{"compound": "NdFe6Ga6", "space_group": "Immm, #71", "system": "compare: mixture", "method": "RPBE", "remark": "4f moments left out", "maximum atomic moment m_max at the RPBE level [μB]": 2.12}